compound, symmetry, case, theory, remark, result, measured
monoclinic Tl3SeF, #11, -, r²SCAN, -, unit-cell edge length a 7.752 Å; lattice constant b 4.266 Å; lattice parameter c 8.820 Å; mass per unit volume 8.145 g/cm3; mean nearest-neighbor separation 2.772 Å; cell angle beta (conventional cell) 96.28 deg, -
rhombohedral PtSnHfSe6, #146, -, r2SCAN+D3(BJ), -, unit-cell edge length a 6.474 Å; lattice parameter c 18.48 Å; mass per unit volume 7.176 g/cm3; mean nearest-neighbor separation 2.567 Å; average layer spacing d_avg 6.158 Å, -
InN, F-43m, "Ga substituting for In, 1 in 16", r²SCAN, -, unit-cell edge length a 4.967 Å; avg. dopant–NN distance (4 neighbors) 1.983 Å; relative change in mean atomic volume -1.929 %, -
cubic InLiRb2F6, #225, "Rb-site K, site fraction 1/8", r²SCAN, -, unit-cell edge length a 8.361 Å; avg. dopant–NN distance (12 neighbors) 2.924 Å; relative change in mean atomic volume -0.727 %, -
tetragonal Al2Zn2Sm, #139, -, PBEsol, not the ground state, unit-cell edge length a 4.148 Å; lattice parameter c 10.93 Å; mass per unit volume 5.920 g/cm3; mean nearest-neighbor separation 2.632 Å; smallest interatomic separation 2.423 Å, -
orthorhombic Ga2IrZr, #63, -, r²SCAN, -, unit-cell edge length a 4.235 Å; lattice constant b 9.734 Å; lattice parameter c 6.449 Å; mass per unit volume 10.57 g/cm3; mean nearest-neighbor separation 2.599 Å; avg. distance from Ga to its 12 NNs 2.890 Å, -
rhombohedral LiF2H, #166, -, r²SCAN, -, unit-cell edge length a 2.940 Å; lattice parameter c 13.11 Å, "a = 3.003, c = 13.186 Å (CsCl2I type)"
trigonal MoZrSe3Te, #156, "Se-site Cl (site 2 of 3), site fraction 1/12", r2SCAN+rVV10, -, unit-cell edge length a 3.541 Å; lattice parameter c 13.31 Å; avg. dopant–NN distance (3 neighbors) 2.559 Å; relative change in mean atomic volume 0.147 %, -
hexagonal NiVP, #189, "Ni-site Cu, site fraction 1/9", r²SCAN, -, unit-cell edge length a 5.828 Å; lattice parameter c 3.528 Å; avg. dopant–NN distance (12 neighbors) 2.538 Å; relative change in mean atomic volume 0.516 %, -
tetragonal InPd2Zr2Sb, #122, "Pd-site Cu, site fraction 1/8", r²SCAN, -, unit-cell edge length a 6.334 Å; lattice parameter c 12.73 Å; avg. dopant–NN distance (8 neighbors) 2.718 Å; relative change in mean atomic volume -0.772 %, -
BeSiP2, I-42d, -, r²SCAN, -, unit-cell edge length a 5.118 Å; lattice parameter c 10.20 Å, -
cubic AlCr3, #223, "Al-site Sn, site fraction 1/8", r²SCAN, -, unit-cell edge length a 4.588 Å; avg. dopant–NN distance (12 neighbors) 2.633 Å; relative change in mean atomic volume 1.735 %, -
monoclinic Pd5Cu2, #12, -, r²SCAN, -, unit-cell edge length a 8.541 Å; lattice constant b 3.818 Å; lattice parameter c 6.121 Å; mass per unit volume 11.10 g/cm3; mean nearest-neighbor separation 2.655 Å; cell angle beta (conventional cell) 98.97 deg, -
cubic BaSnO3, Pm-3m, "Pt substituting for Sn, 1 in 7", r²SCAN, -, unit-cell edge length a 4.119 Å; avg. dopant–NN distance (6 neighbors) 2.045 Å; relative change in mean atomic volume -0.909 %, -
YbOBr, P4/nmm, -, r2SCAN+D3(BJ), -, unit-cell edge length a 3.732 Å, a = 3.78 Å (PbFCl type)
orthorhombic Pt4ScMgSi2, #38, "Pt-site Cu (site 2 of 2), site fraction 1/12", r²SCAN, -, unit-cell edge length a 6.995 Å; lattice constant b 3.570 Å; lattice parameter c 9.989 Å; avg. dopant–NN distance (3 neighbors) 2.499 Å; relative change in mean atomic volume -0.633 %, -
orthorhombic ZnCdSeTe, #25, "Cd-site In, 25% In substitution", r²SCAN, -, unit-cell edge length a 4.288 Å; lattice constant b 4.393 Å; lattice parameter c 6.210 Å; avg. dopant–NN distance (4 neighbors) 2.813 Å; relative change in mean atomic volume 2.075 %, -
tetragonal AlIr3V2, #123, -, r²SCAN, -, unit-cell edge length a 2.799 Å; lattice parameter c 10.41 Å; mass per unit volume 14.36 g/cm3; mean nearest-neighbor separation 2.620 Å; smallest interatomic separation 2.592 Å, -
orthorhombic MoNa5NO4, #63, "N-site Ge, site fraction 1/4", r²SCAN, -, unit-cell edge length a 9.787 Å; lattice constant b 5.967 Å; lattice parameter c 10.62 Å; ⟨dNN⟩ at the dopant site 2.372 Å; relative change in mean atomic volume 3.324 %, -
trigonal Ga2InN2As, #156, -, r²SCAN, -, unit-cell edge length a 3.567 Å; lattice parameter c 8.851 Å, -
tetragonal In2ZnAg9, #123, "In-site Au, site fraction 1/4", r²SCAN, -, unit-cell edge length a 4.116 Å; lattice parameter c 12.44 Å; avg. dopant–NN distance (12 neighbors) 2.928 Å; relative change in mean atomic volume -0.944 %, -
monoclinic Ga4PtY, #11, -, r²SCAN, -, unit-cell edge length a 4.238 Å; lattice constant b 6.697 Å; lattice parameter c 7.956 Å, -
tetragonal ordered BeSe0.5Te0.5, #122, "Se-site I, site fraction 1/16", r²SCAN, -, unit-cell edge length a 5.434 Å; lattice parameter c 10.83 Å; avg. dopant–NN distance (4 neighbors) 2.563 Å; relative change in mean atomic volume 0.949 %, -
trigonal NbZrCN, #156, -, r²SCAN, -, unit-cell edge length a 3.136 Å; lattice parameter c 16.59 Å, -